Computed values

DFT-PBEsol gives a Sr-for-Ga substitution (Sr(Ga)) in monoclinic gallium sesquioxide (octahedral Ga site, charge -1) an on-site IFC of Sr (softest axis) of 10.5 eV/Å², an intermediate principal value of the onsite force-constant tensor Φ_ii of the strontium atom of 15.4 eV/Å² and an on-site IFC of Sr (stiffest axis) of 18.0 eV/Å².